Crystal  Symmetry  Case  Functional  Remark  Energy of formation [eV]
MnC6N6H8O2  C2/m, #12  neutral hydrogen-site vacancy (V_H) (site 3 of 3), 46-atom cell, from the pure elements  DFT (r2SCAN)  doubtful: it includes the strain energy of another functional's geometry  2.0